Formula	Symmetry	Theory	Energy of formation [eV per atom]
Co2Mn	Fd-3m	HSE06	-0.14
CsI4K2Tl	P2/m	r2SCAN	-1.59